Computed values

RPBE run on single Rh adatom on uncoated TiC(100) (remark: the same calculation in r2SCAN+rVV10 missed its lab check on metal adatoms) finished: adsorption energy from the free atom (negative if bound) = -3.634 eV
r2SCAN+rVV10 run on a 2-atom Pd cluster on Si(111), with one CH3 on each top Si atom, lowest form found, unreacted with the surface (remark: this method missed its lab check; may include a change of the surface itself; an atom lies within the surface; includes the cost of raising sunken adatoms to the surface; a much lower form may have been missed; rests on an intact structure that is metastable against reacting with the surface; a lower structure may have been missed; the heaped form may be barely stable, or a saddle) finished: binding energy per atom against isolated adatoms (positive if bound) = -1.65 eV, energy to detach one atom as an isolated adatom = -3.30 eV
LAK on r2SCAN geometries run on amorphous multicomponent oxide with In, Ga and Zn cations in a mole ratio of 1:3:6, H atom (neighbours Zn at 1.81 Å (which has 4 O); nearest O at 2.33 and 2.39 Å) with the most spin in its sphere at interstitial H (charge 0; as H on metal; nearest metals Zn at 1.8 Å, Zn at 2.4 Å, Ga at 2.7 Å, Ga at 2.8 Å and In at 3.3 Å) (remark: a learned potential made the glass; the structure isn't a minimum in HSE06; this form is never the stable one in HSE06) finished: isotropic ¹H hyperfine coupling = 1034 MHz, principal ¹H hyperfine value (smallest in size) = 1032 MHz, principal ¹H hyperfine value (middle in size) = 1035 MHz, principal ¹H hyperfine value (largest in size) = 1037 MHz
r2SCAN+rVV10 run on Br/Ir(111) with 1.3 Br atoms nm⁻² adsorbed on the originally clean surface, 0.76 nm² cell finished: mean Bader charge before the modification (surface Ir bonded to 1 Br of the added atoms) = -0.07 e, mean Bader charge after the modification (surface Ir bonded to 1 Br of the added atoms) = 0.01 e, mean length of the intact back bonds to Ir before the modification (surface Ir bonded to 1 Br of the added atoms) = 2.699 Å, mean length of the intact back bonds to Ir after the modification (surface Ir bonded to 1 Br of the added atoms) = 2.722 Å
LAK on r2SCAN geometries run on amorphous gallium-zinc oxide (5:1 Ga:Zn), O atom (neighbours Ga at 1.86 Å (which has 4 O), Ga at 1.95 Å (4 O), Ga at 2.02 Å (4 O); 2.91 Å from the defect) at an O vacancy (charge +1; the missing O was bonded to 2 Ga and 1 Zn; nearest metals Ga at 1.8 Å, Ga at 2.1 Å, Zn at 2.4 Å, Ga at 2.8 Å and Ga at 3.2 Å) (remark: a learned potential made the glass; this form is never the stable one in HSE06) finished: net s spin on the atom (in its PAW sphere) = 0.015 electrons, net p spin on the atom (in its PAW sphere) = 0.044 electrons
scalar-relativistic CCSD(T) run on Li–Y pair (neutral atoms, isolated), lowest electronic state found, spin-unrestricted (remark: unlike r2SCAN's) finished: net number of unpaired spins (0.4 Å apart) = 2
harmonic transition-state theory on r2SCAN+rVV10//rev-vdW-DF2 run on *SiCl2CH3 → *SiClCH3 + *Cl over Ru(0001) (remark: the same calculation in rev-vdW-DF2 missed its lab check on barriers) finished: log10 of the forward rate constant in s⁻¹ (200 °C) = 11.6, log10 of the forward rate constant in s⁻¹ (300 °C) = 11.7, log10 of the forward rate constant in s⁻¹ (400 °C) = 11.9, log10 of the backward rate constant in s⁻¹ (300 °C, per site at unit coverages) = 4.0
HSE06 ΔSCF on r2SCAN geometries run on α-aluminum(III) oxide, fluorine–fluorine complex (F_{O}–F_{O}), charge -2, atom: F with 3 Al at 1.78 to 2.16 Å, 1 F at 2.13 Å and 1 O at 2.27 Å, part of the defect (remark: such values missed their lab check, which had only other elements) finished: core-level F 1s binding-energy shift (relative to F on O's site at charge +1) = -3.48 eV
r2SCAN with HSE06 band edges run on GaAl7N8 (space group Cm), Ti on Ga's site, an ordered alloy (remark: this method missed its lab check) finished: highest stable charge = 1 e, lowest stable charge = -1 e
r2SCAN+rVV10 run on a single W adatom on bare β-Mo2N(001) (remark: this method missed its lab check on barriers; the adatom is metastable, as it's lower once it enters or rearranges the surface; the slab's magnetism may be an artefact) finished: hopping diffusion barrier in the easiest direction = 1.114 eV
rev-vdW-DF2//r2SCAN+rVV10 run on amorphous SiO2 with 4.1 × 10¹⁴ F atoms/cm², (dimethylamino)trimethylsilane adsorbed, 1.45 nm² cell (remark: not checked against measurements; one patch of a glass that a learned potential made; the slab has a lower form) finished: molecular adsorption energy (negative if bound) = -0.58 eV
r2SCAN+rVV10//rev-vdW-DF2 run on reaction MoCp(CO)(NO)* → MoCp(CO)* + NO* on Mo(110) (remark: this method puts whole depositions too far uphill; close to its periodic image, so may depend on the cell's size) finished: reaction energy (each species adsorbed separately) = 0.40 eV
ωB97X-D3(BJ) run on gaseous Zr(NEtMe)⁻, triplet, anion of: (ethylmethylamido)zirconium finished: Zr-N distance = 2.082 Å
HSE06 run on β-trisilicon tetranitride, germanium dopant on a nitrogen site (Ge_{N}), charge 0, spin 1/2, on the N site with 3 Si at a mean 1.73 Å, about C3h symmetry, nucleus: N with 3 Si at 1.76 Å, 2.84 Å from the atom with the most spin, mean of 2 alike (remark: this charge is never the stable one) finished: isotropic ¹⁴N hyperfine coupling a = 22.4 MHz, axial ¹⁴N hyperfine coupling b (A∥ = a + 2b) = 4.63 MHz, quadrupole coupling eQVzz/h of ¹⁴N = -2.29 MHz, field-gradient asymmetry η = 0.00, net spin on the atom (in its Voronoi cell) = 0.099 electrons, net s spin on the atom (in its PAW sphere) = 0.008 electrons
LDA run on (110)-oriented SrTiO3/LaAlO3 perovskite superlattice, 3 and 1 cation planes in turn, stress-free, space group P21/m, pseudocubic axes a ≤ b, single domain at 0 K and fixed strain (remark: the same calculation in r2SCAN+rVV10 missed its lab check; omits the quantum motion that keeps real SrTiO3 non-polar) finished: mean static permittivity = 85.1, static permittivity normal to the layers = 77.6, static permittivity along a = 72.0, static permittivity along b = 68.4, static permittivity along c = 115
ωB97X-D3(BJ) run on gaseous IrH(PF3)4⁺, doublet, cation of: hydridotetrakis(trifluorophosphine)iridium finished: Ir-H distance = 1.626 Å, shortest Ir-P distance (center to ligand) = 2.229 Å, longest Ir-P distance (center to ligand) = 2.289 Å, smallest H-Ir-P angle = 81 degrees, largest H-Ir-P angle = 174 degrees, smallest P-Ir-P angle = 97 degrees
RPBE//rev-vdW-DF2 run on reaction AlH2(MeCp)* → AlH2* + (MeCp)* on Al/Sc-terminated Al3Sc(111) (remark: this method puts whole depositions too far uphill) finished: reaction energy (each species adsorbed separately) = -0.47 eV
PBEsol + Boltzmann transport with a constant relaxation time run on GaTa4Se8 (space group F-43m), r2SCAN structure (remark: the same calculation in r2SCAN missed its lab check on Hall coefficients for a constant mean free path) finished: ordinary weak-field Hall coefficient at 295 K (negative if electron-like) = -20.5 ×10⁻¹⁰ m³/C
LAK on r2SCAN geometries run on amorphous InGaZnO4 of low density (5.24 g/cm³), In atom (bonded to 5 O at 2.06 to 2.26 Å), defect-free, quenched sample 2 (remark: such values missed their lab check, which had only other elements; a learned potential made the glass) finished: quadrupole coupling C_Q of ¹¹⁵In = 224 MHz
r2SCAN+rVV10 run on bare C54-TiSi2(001), reaction MoCl5 → MoCl4* + Cl* at a full inhibitor layer of acetylacetone (enol) (bound by Hacac → C5H7O2* + H*; 2.6 per nm²), 1.57 nm² cell (remark: not checked against measurements; an unconfirmed saddle; the inhibitors move aside, over an unknown barrier; the slab has a lower form) finished: transition-state energy (relative to the separated reactants) = -2.20 eV, shift of the transition-state energy by the inhibitor (inhibited less uninhibited surface, each at its best site) = 5.05 eV
B2GP-PLYP-D3(BJ)//ωB97X-D3(BJ) run on gas-phase bond fission of Mo(O)H2 yielding Mo(O)H + H (remark: not checked against measurements) finished: bond dissociation energy at 0 K = 2.92 eV
non-spin-polarized r2SCAN+rVV10//rev-vdW-DF2 in VASP run on *CH2C(O)CHC(O)O → *CH2C(O)CHCO + *O over Cu(111) (remark: the same calculation in rev-vdW-DF2 missed its lab check; these minima needn't be the lowest) finished: forward barrier from the local minimum just before the transition state = 1.308 eV, reverse barrier from the local minimum just after the transition state = 0.204 eV
a collision-limit estimate on ωB97M(2)//PBE0-D3(BJ) run on gas-phase reaction MoCpH(CO)3 → MoCp(CO)3 + H (remark: not checked against measurements) finished: log10 of an upper bound on the high-pressure rate constant in s⁻¹ (200 °C) = -15.2, log10 of an upper bound on the high-pressure rate constant in s⁻¹ (300 °C) = -9.7, log10 of an upper bound on the high-pressure rate constant in s⁻¹ (400 °C) = -5.9
LAK with a full core hole on r2SCAN geometries run on amorphous In-Ga-Zn oxide (In:Ga:Zn = 2:1:1), O atom (of those within 4 Å) whose 1s level changes most at an O vacancy (charge +2) (remark: such values missed their lab check; a learned potential made the glass; some sites aren't minima in HSE06; some sites include a lasting rearrangement of the glass) finished: centroid of the O K-edge absorption (over 528 to 548 eV, with 1 eV broadening, calibrated to ZnO's measured peak, highest of 16 sites) = 538.95 eV, scatter (1σ) of the centroid of the O K-edge absorption (over 16 sites) = 0.31 eV, shift of the onset of the O K-edge absorption (relative to the same atom without the defect, mean over 16 sites) = -0.18 eV, shift of the onset of the O K-edge absorption (relative to the same atom without the defect, lowest of 16 sites) = -1.23 eV, shift of the onset of the O K-edge absorption (relative to the same atom without the defect, highest of 16 sites) = 0.34 eV, scatter (1σ) of the shift of the onset of the O K-edge absorption (over 16 sites) = 0.39 eV
HSE06 on r2SCAN geometries run on amorphous In-Ga-Zn oxide (In:Ga:Zn = 4:2:3), O atom (bonded to 2 In and 2 Zn; 3.72 Å from the defect) at interstitial H (charge -1; as a hydroxyl; nearest metals Zn at 2.6 Å, In at 2.6 Å, In at 2.7 Å, Ga at 2.8 Å and Ga at 3.1 Å) (remark: such values missed their lab check; a learned potential made the glass; it may ionize in a larger cell; metals trap two of the electrons, and in HSE06 such forms are almost never as stable as charge +1; the sign means little, as η is near 1) finished: quadrupole coupling C_Q of ¹⁷O = 2.69 MHz
r2SCAN+rVV10 run on a shorted capacitor of tetragonal (P4mm) PbZr0.5Ti0.5O3 (001) between Al(001) electrodes, 17 cation planes thick, ending in PbO, ordered alloy, fcc Al strained to fit the film, abrupt single-domain model (remark: not checked against measurements; an electrode reconstructed) finished: out-of-plane polarization in the film's middle as a share of the bulk's = 94 %
LC-ωPBE-D3(BJ)/SMD//B3LYP-D4 run on reaction in which H2O2 oxidizes the Si-Si bond of the silicon model cluster Si(OH)3-SiH3 in water, no further explicit waters, etchant at 1 mol/L, multistep oxidation (remark: this method missed its lab check) finished: Gibbs energy of the reactant complex relative to the separated reactants (25 °C) = 23.3 kJ/mol, Gibbs energy of the first transition state relative to the separated reactants (Si-O forms and H transfer, 25 °C) = 126.5 kJ/mol, Gibbs energy of the intermediate relative to the separated reactants (adduct, 25 °C) = 85.7 kJ/mol, Gibbs energy of the second transition state relative to the separated reactants (Si-O forms, Si-Si breaks, O-O breaks and H transfer, 25 °C) = 125.2 kJ/mol, Gibbs energy of the product complex relative to the separated reactants (25 °C) = -525.6 kJ/mol
r2SCAN-D4//ωB97X-D3(BJ) run on gas-phase dissociative ionization e⁻ + BMe(OH) → B(OH)⁺ + CH3 + 2 e⁻ (remark: not checked against measurements) finished: thermochemical threshold energy at 0 K = 11.91 eV
scalar-relativistic ωB97M-V run on As–Bi pair (neutral atoms, isolated), lowest electronic state found, relative to the separate atoms (remark: not checked against measurements; lacks spin-orbit coupling, which matters here) finished: interaction energy (1.8 Å apart) = 4.332 eV, interaction energy (2 Å apart) = -0.619 eV, interaction energy (2.2 Å apart) = -2.358 eV
r2SCAN+rVV10 run on amorphous HfSiO4, reaction Hf-O + H2O → Hf-OH + H-O of one molecule with one Hf-O bond, at one 2.24 Å bond picked as typical, with the attacked Hf bonded to 6 O, and the leaving O to 1 Si and 2 Hf at angles of 104° and 127° to the bond (remark: this method missed its lab check on reaction energies; a learned potential made the glass; other bonds change too; the search is unsure in glasses with a metal; the attacked bond doesn't fully break) finished: reaction energy (from the free gas and the empty glass, negative if favourable) = -0.30 eV
HSE06 on r2SCAN+rVV10 geometries run on 8-formula-unit anatase TiO2 cell containing 2 Al_Ti and 2 F_O, lowest arrangement found, stress-free (remark: the same calculation in r2SCAN+rVV10 missed its lab check; these methods wrongly put other TiO2 phases below rutile) finished: energy relative to the rutile phase = -23.1 meV per formula unit
RPBE run on P substituting for Ru at the Σ3 (111)[1-10] symmetric tilt grain boundary in RuAl with the CsCl structure, one solute atom per 0.62 nm² (remark: not checked against measurements) finished: segregation energy from a substitutional site in bulk RuAl (negative if bound) (most stable site) = -1.64 eV